Simulation summary

Task: estimate the r2SCAN+rVV10 result for the 197Au Mössbauer spectrum of Cs₆AgAu₂Br₃ [#12].
Answer: ΔE_Q(Au) 0.10 mm/s, V_zz(Au) 0.99 ×10²¹ V/m² and EFG asymmetry (Au) 0.02

Q: What does r2SCAN+U shifted to the HSE06 gap give for Lu₃U₂O₁₀ [#12]?
A: The direct-transition absorption coefficient α(589 nm) is 35 per μm.

Task: estimate the r2SCAN with HSE06's shift result for melt-quenched amorphous gallium-selenium-sulfur (9 at.% Ga, 82 at.% Se and 9 at.% S).
Answer: calculated Tauc-plot optical bandgap 1.490 eV

Q: What does r2SCAN meta-GGA give for Ba₂LaFe₂O₇ [#139]?
A: The Θ_CW is 270 K.

Task: estimate the r2SCAN+U result for CoPtIrO₆ [#163].
Answer: magnitude of e²qQ/h at the Ir site 174 MHz and highest-frequency Ir NQR line 87.1 MHz

Q: What does r2SCAN+rVV10 give for Bi (01-12) [R-3m]/Ca₂Ta₂O₇ (100) [Fd-3m] (remark: this method failed a lab check: work of separation)?
A: The separation work is 0.26 J/m².

Q: What does r2SCAN+rVV10 give for CsLaHgS₃ [#63]?
A: The V_zz(Hg) is -26.8 ×10²¹ V/m², the EFG asymmetry (Hg) is 0.11, the magnitude of e²qQ/h at the Hg site is 251 MHz and the highest-frequency Hg NQR line is 126 MHz.

Q: What does HSE06+SOC give for hole carriers in TeO₃ [#12]?
A: The maximum PF/τ at 300 K is 21 ×10¹⁰ W/(m K² s), the maximum PF/τ at 600 K is 32 ×10¹⁰ W/(m K² s) and the maximum PF/τ at 900 K is 34 ×10¹⁰ W/(m K² s).

Q: What does HSE06 hybrid DFT give for Se on Al's site in amorphous AlN (remark: this method failed its lab check in oxides; a learned potential made the glass)?
A: The std. dev. of the +3/+2 charge transition level (above VBM, over sites) is 0.37 eV, the std. dev. of the +2/+1 charge transition level (above VBM, over sites) is 0.50 eV, the std. dev. of the +1/0 charge transition level (above VBM, over sites) is 0.41 eV and the std. dev. of the +2/0 charge transition level (above VBM, over sites) is 0.19 eV.

Q: What does r2SCAN meta-GGA give for In₅GaSn [#74]?
A: The distance to the convex hull is 94 meV per atom.

Task: estimate the r2SCAN+rVV10 shifted to the HSE06 gap result for C12H14Br2N2PdS [P-1].
Answer: energy at which direct absorption first reaches 10 per micrometre 4.75 eV

Q: What does r2SCAN with HSE06 band edges give for substitutional Re on the Mo site (Re_Mo) in majindeite (Mg₂Mo₃O₈) (growth conditions most conducive to defect formation) (remark: further charges may be stable)?
A: The formation energy at the VBM for charge state +1 is -1.55 eV and the formation energy at the VBM for charge state 0 is 0.14 eV.